Simulation summary

We ran PBE+U on MgFeGaO4 (Ccc2) and found that its a is 8.564 Å, its lattice parameter b is 16.27 Å and its length of lattice vector c is 5.427 Å.

We ran DFT-PBEsol on IrPt3Ni4Si8 (Pm) (+0.8% uniaxial strain along [100]) and found that its a is 7.890 Å, its lattice parameter b is 3.471 Å, its length of lattice vector c is 7.854 Å, its mass density is 9.588 g cm⁻³, its average nearest-neighbor distance is 2.330 Å and its minimum first-shell distance around Si is 2.253 Å.